Y4ZrSi [P-1, no. 2] | r²SCAN | density ρ 4.66 g/cc | formation energy ΔEcp relative to the most competing phases 86 meV per atom | atomisation energy per atom 4.77 eV/atom | DOS(EF) 0.86 per eV per atom